First-principles data

1. tetragonal BrCsO4 (I41/amd), neutral bromine vacancy, 24-atom simulation cell: r2SCAN+SOC largest orbital moment on one atom, in size 0.003 μB